Calculated properties

1. gallium phosphide(110) surface, 9.6 Å thick film: GGA-PBEsol electron affinity (EA) 4.46 eV; vs measured: electron affinity = 3.45 eV (single crystal, (110) face, cleaved surface, approximate preliminary value, photoemission)
2. trigonal CdHg₂SeTe₂(112̄0) surface in P3m1, 6.9 Å thick film: GGA-PBE electron affinity (EA) 4.22 eV
3. monoclinic aluminum chloride in C2/m, two-dimensional (2D) nanosheet, number of layers: 5: r2SCAN+rVV10 electron affinity (EA) 2.29 eV
4. antiferrodistortive strontium titanate(100) surface, 8.2 Å thick film: rev-vdW-DF2 electron affinity (EA) 3.88 eV; vs measured: SrTiO3 (perovskite, Pm-3m): electron affinity = 4.1 eV